First-principles data

| Compound | Space group | Case | Theory | Remark | D(E) averaged from about 0.2 eV below to about 0.2 eV above EF [states/eV per atom] | Mean Fermi speed [10⁵ m/s] | Spin polarisation in the vicinity of the Fermi level [%] | Elastic strain energy [meV atom⁻¹] |
|---|---|---|---|---|---|---|---|---|
| CrTiCN | P4/mmm | -3% uniaxial strain along [100], other dimensions held | DFT-LDA | not the ground state | 0.842 | 3.173 | 35.16 | 12.47 |